DFT results

Within HSE06, ordered Ba₀.₅Sr₁.₅CuAsO (Pm) is found to have a Debye temperature from elastic constants of 303.2 K.
a (010)-oriented Rh₅W surface (Amm2) (8.2 Å film) was studied in r2SCAN, where its average nearest-neighbour interatomic distance equals 2.582 angstrom, its separation of the film's two opposite outermost atomic planes equals 6.789 angstrom and its shortest nearest-neighbor distance equals 2.512 angstrom.
PdNi3In6 (P3m1) was studied in PBEsol, where its electronic DOS in a window of about ±0.2 eV centered on the Fermi energy equals 0.332 states/eV per atom.
Within LDA, substitutional C on the N site (next to 1 Ga and 3 In) in ordered In₀.₅Ga₀.₅N (R3m) (1 in 14) (remark: doubtful: the moment doesn't fit the electron count, so bands are partly filled on this k-mesh) is found to have a total magnetic moment per cell of 0.764 μ_B and a highest spin moment of any atom of 0.151 μ_B.
Within r2SCAN, a (010)-oriented CdClO₂Sb surface (P2₁/m) (10.0 Å film) is found to have an electron affinity of 3.14 eV.
Substitutional Ge on the Si site in Pd₄Si (Fdd2) (12.5% Ge) was studied in r2SCAN (remark: doubtful: the cells may differ in a second way, such as a distortion that only some of them made, so their differences needn't come from the stated change), where its average bond length at the dopant site (8 nearest neighbors) equals 2.519 angstrom and its ΔV/V (per-atom volumes) equals -2.268 %.
Within PBEsol, CrFe₃Nb₂ (P6₃/mmc) is found to have a cell parameter a of 4.793 angstrom, a cell length c of 7.624 angstrom, a density ρ of 8.873 g/cm3, an average nearest-neighbour interatomic distance of 2.474 angstrom and a shortest nearest-neighbor distance of 2.331 angstrom.
V4AlC2P (P-6m2) was studied in SCAN+rVV10, where its electronic DOS in a window of about ±0.4 eV centered on the Fermi energy equals 0.478 states/eV per atom.
Within r2SCAN, a (010)-oriented Au₃CaSn₃ surface (P2₁/m) (7.0 Å film) is found to have an electronic DOS in a window of about ±0.2 eV centered on the Fermi energy of 0.272 states/eV per atom.
Substitutional Bi on the Zr site in Mo₂S₈WZr (P3m1) (1 in 4) was studied in r2SCAN+rVV10, where its cell parameter a equals 3.265 angstrom, its cell length c equals 24.90 angstrom, its average bond length at the dopant site (6 nearest neighbors) equals 2.682 angstrom and its ΔV/V (per-atom volumes) equals 0.408 %.
a (100)-oriented CaIn₂Pd₄ surface (P4₂/mnm) (3.9 Å film) was studied in PBEsol (remark: doubtful), where its electronic DOS in a window of about ±0.2 eV centered on the Fermi energy equals 0.490 states/eV per atom.
Within HSE06, a (112̄0)-oriented ordered Hf₀.₅Ti₁.₅BiP surface (P3m1) (9.2 Å film) is found to have an electronic DOS in a window of about ±0.2 eV centered on the Fermi energy of 0.284 states/eV per atom.